Simulation summary

DFT (PBEsol) predicts that monoclinic ordered Cd$_{0.25}$Zn$_{0.75}$O in Cm, #8 has a bulk modulus of 130 GPa.

r2SCAN meta-GGA gives L21 TiPd$_{2}$Sn a computed band gap of 0.00 eV.